Computed values

gaseous Mo(CO)2, name: dicarbonylmolybdenum | B2GP-PLYP-D3(BJ)//ωB97X-D3(BJ) (remark: this method's mean absolute error is over its lab check's limit; a ground state's spin is unsure) | adiabatic electron affinity: 1.35 eV
gaseous BMe3(SMe2), name: (dimethyl sulfide)trimethylboron | ωB97M-V//ωB97X-D3(BJ) (remark: not checked against measurements; the ion is at best metastable; a dipole-bound anion wouldn't show in this basis) | adiabatic electron affinity (anion is a weakly bound complex of fragments): -0.12 eV
gaseous Ga(NH2)(NHtBu)2, name: amidobis(tert-butylamido)gallium | r2SCAN-D4//ωB97X-D3(BJ) (remark: not checked against measurements; the ion is at best metastable) | adiabatic electron affinity: 0.10 eV | anion VDE: 1.05 eV
gaseous Mo(CO)5(PH3), name: pentacarbonyl(phosphine)molybdenum | r2SCAN-D4//ωB97X-D3(BJ) (remark: not checked against measurements) | adiabatic electron affinity (anion is a weakly bound complex of fragments): 0.91 eV | VDE of the anionic complex of weakly interacting fragments: 2.17 eV
gaseous VCl2(OSiMe3), name: dichloro(trimethylsiloxo)vanadium | ωB97M-V//ωB97X-D3(BJ) (remark: not checked against measurements) | adiabatic electron affinity: 2.31 eV
gaseous MnCp(C2H4)(CO)2, name: dicarbonyl(cyclopentadienyl)(ethylene)manganese | B2GP-PLYP-D3(BJ)//ωB97X-D3(BJ) (remark: not checked against measurements; the double hybrid and the other functionals disagree; spin-contaminated) | adiabatic electron affinity (anion is a weakly bound complex of fragments): -1.21 eV
gaseous SnH3(NHtBu), name: (tert-butylamido)trihydridotin | CCSD(T)//ωB97X-D3(BJ) (remark: not checked against measurements; the ion is at best metastable) | adiabatic electron affinity: -0.30 eV | anion VDE: 1.06 eV